Calculated properties

* Sn3Ge3Si2 in P3m1, No. 156: DFT (LDA) elastic Debye temperature 317.9 K
* CsBrF2 in R-3m, No. 166: vdW-DF-cx elastic Debye temperature 184.9 K
* V2Ga3 in C2/m, No. 12: hybrid DFT (HSE06) elastic Debye temperature 466.5 K
* CsLiZnO2 in P3m1, No. 156: DFT-PBEsol elastic Debye temperature 366.6 K